Simulation summary

Task: estimate the r²SCAN+rVV10 result for a full inhibitor layer of isopropanol (bound by iPrOH + OH* → C3H7O* + H2O) on amorphous Al2O3 surface with an OH density of 7.2 nm⁻² (grafting density 3.6 molecules/nm², 1.11 nm² simulation cell) (remark: one patch of a glass that a learned potential made; the slab has a lower form).
Answer: mean oxygen-aluminum bond length to the surface 1.80 Å, average Bader partial charge of the largest surface-bound fragment of a molecule -0.85 e and change in the cell's dipole moment from the uninhibited surface (positive if its positive end points outward) 0.07 e Å